Hf4NiPtSi6 (Fmm2); PET-OMat-S (machine-learned potential); S-wave velocity of the polycrystalline material: 2.554 km s⁻¹; θ$_{D}$ from the mean sound velocity: 336.7 K
NiRhF6 (P312), neutral F interstitial, 24-atom cell; HSE12s; calculated HOMO-LUMO gap: 2.631 eV; total spin moment m$_{s}$ of the cell: 8 μB; highest spin magnetic moment among all atomic sites: 1.836 μB
Zr$_{2}$Pd$_{3}$NiAl$_{2}$ (P3m1, trigonal), neutral Ni monovacancy, 32 atoms per supercell, pure elements as reference; DFT-r2SCAN; formation energy: 2.01 eV
(001) Pd$_{6}$CuAl$_{2}$ surface (Fmmm, orthorhombic), d$_{slab}$ = 6.1 Å; HSE03; calculated bandgap: 0.00 eV
BiTeO$_{4}$ (Cc, monoclinic), neutral Bi antisite on the Te site (6-fold site), 24 atoms/cell; DFT-r2SCAN; average outward movement of the atoms coordinating the defect site: 0.160 Å; max. displacement of host atoms: 0.245 Å
Ni$_{2}$AuSn (I4/mmm, tetragonal); DFT-PBEsol; lattice parameter a: 5.803 Å; c lattice constant: 6.769 Å
Cs$_{2}$Ni$_{3}$S$_{4}$ (P6$_{3}$/mmc, hexagonal); DFT-HSE06; calculated largest gap near E$_{F}$: 2.411 eV; calculated HOMO-LUMO gap: 2.411 eV
ordered Cd$_{0.5}$Zn$_{0.5}$S$_{0.25}$Te$_{0.75}$ (Pm, monoclinic), neutral Te antisite on the Cd site (next to 1 S and 3 Te), 32 atoms/cell; DFT-r2SCAN; average outward movement of the atoms coordinating the defect site: 0.141 Å; max. displacement of host atoms: 0.587 Å
geikielite (MgTiO$_{3}$) (R-3, rhombohedral), Te-on-Mg substitution, 1-in-8 replacement; DFT-r2SCAN; total spin moment m$_{s}$ of the cell: 2 μB; highest spin magnetic moment among all atomic sites: 0.334 μB
NbPd (P4/mmm, tetragonal); SCAN+rVV10; volume: 15.8 Å³/atom
Pb6S5Te (P2/m), (110) surface, 11.0 Å film; DFT (LDA); ionization potential: 5.01 eV
ordered Cd$_{0.5}$Zn$_{0.5}$S$_{0.625}$Te$_{0.375}$ (P3m1, trigonal), neutral Te monovacancy (next to 4 Zn), 48 atoms/cell; DFT-HSE06; calculated HOMO-LUMO gap: 0.425 eV; total spin moment m$_{s}$ of the cell: 0.006 μB; highest spin magnetic moment among all atomic sites: 0.000 μB